DFT results

hexagonal HoNiAl in P-62m, No. 189 was studied in DFT-r2SCAN, where its modulus of elasticity in shear equals 37 GPa and its Young's modulus equals 99 GPa.